| compound | system | method | length of the newly formed O–H bond in the product [Å] |
|---|---|---|---|
| α-cristobalite SiO2(101) with 4.9 F per nm² | etch step (*O)SiF3 + HF(g) → *OH + SiF4(g) (HF breaking the last Si-O back bond; once the site has reacted with 2 HF), 1.63 nm² cell | r2SCAN+rVV10 | 0.97 |